At the a tunnelling model on HSE06 with spin–orbit coupling level, B substituting for Si in atomic plane 1 of the interface between amorphous Ti0.50(Si,Ge)0.50 and Si0.5Ge0.5 (site 1, coordinated by 2 Ge and 2 Si, sample 13) shows a common logarithm of the specific contact resistance ρc in Ω·cm² of -8.90.